We ran hybrid DFT (HSE06) on the V_Ba× defect (site 2 of 2) in Ba2SrPbSe4 (P2/m) (32-atom cell) and found that its calculated widest gap near the Fermi level is 2.510 eV, its calculated gap between filled and empty levels is 0.000 eV, its net spin moment of the cell is 2 μB and its largest spin moment on one atom is 0.233 μB.

When the (100) surface of Mn3Co (I4/mmm) (3.5 Å film) is calculated with DFT (PBEsol), the density of states within about 0.2 eV of the Fermi level is 0.915 states/eV per atom, the spin polarisation near the Fermi level is -4.41 % and the largest spin moment on one atom is 3.711 μB.

We ran hybrid DFT (HSE06) on a (100)-oriented surface of orthorhombic nickel diselenide (4.8 Å film) and found that its calculated band gap is 0.0 eV.

We ran DFT-LDA on Hf2MoWS4Te4 (Cm) and found that its density of states within about 0.4 eV of the Fermi level is 0.436 states/eV per atom.